Computed values

compound	system	theory	remark	result
gas-phase dissociative ionization e⁻ + RhCp(C2Me2)(CO) → RhCp(CO)⁺ + MeC≡CMe + 2 e⁻	C2Me2: 2-butyne	PBE0-D3(BJ)//ωB97X-D3(BJ)	not checked against measurements	thermochemical threshold energy at 0 K 8.71 eV
layer of N adatoms on the (111) surface of NiSi with mixed Ni-Si termination	1.16 nm² cell	rev-vdW-DF2	the surface itself rearranges; lies above a mixture of thinner and denser layers in rev-vdW-DF2	work function (8.6 per nm²) 5.05 eV; mean Bader charge per adsorbate (8.6 per nm²) -2.06 e; work function (12.1 per nm²) 5.22 eV; mean Bader charge per adsorbate (12.1 per nm²) -2.07 e
gaseous BMe2(NMe3)	name: dimethyl(trimethylamine)boron	binary-encounter-Bethe (BEB) theory on Hartree-Fock orbitals with an ωB97M-V threshold	not checked against measurements	electron-impact ionization rate coefficient (Maxwellian electrons, kT = 2 eV) 2.8e-15 m³/s; electron-impact ionization rate coefficient (Maxwellian electrons, kT = 3 eV) 9.7e-15 m³/s; electron-impact ionization rate coefficient (Maxwellian electrons, kT = 5 eV) 3.7e-14 m³/s; electron-impact ionization rate coefficient (Maxwellian electrons, kT = 10 eV) 1.5e-13 m³/s
gas-phase electron-impact dissociative ionization SiHFI + e⁻ → F⁺ + SiHI + 2e⁻	-	ωB97M-V//ωB97X-D3(BJ)	not checked against measurements	thermochemical threshold energy at 0 K 22.36 eV